First-principles data

[HSE06 hybrid DFT] Zr3GeO8(112) [I-42m, no. 121], top layer 2 O, then O, from the bulk band edges: VBM depth below vacuum = 9.1 eV
[HSE06 hybrid DFT] Sr2Sb2O2S3(001) [C2/m, no. 12], top layer half a plane of S, then Sb, from the bulk band edges: VBM depth below vacuum = 5.4 eV